DFT results

6H-SiC (space group No. 186), +3% (112̄0) biaxial strain | DFT (r2SCAN) | cell parameter a: 3.142 Å | unit cell dimension c: 15.56 Å | density: 3.060 g/cc | mean nearest-neighbour distance: 1.903 Å | smallest first-neighbour distance of silicon: 1.903 Å | distance from Si to its farthest first-shell neighbor: 1.945 Å; vs observed: unstrained SiC (6H, P63mc): density 3.21 g/cm³ (calculated from cell, X-ray); unstrained SiC (α, hexagonal, P63mc): a = 3.08, c = 15.11 Å (300 K)